DFT results

* BaSnSb2 (space group Pnma): r²SCAN+rVV10 modulus of rigidity (G) 11 GPa, modulus of elasticity 30 GPa
* VThTlTe5 (space group No. 51): DFT-r2SCAN E_f -0.8 eV/atom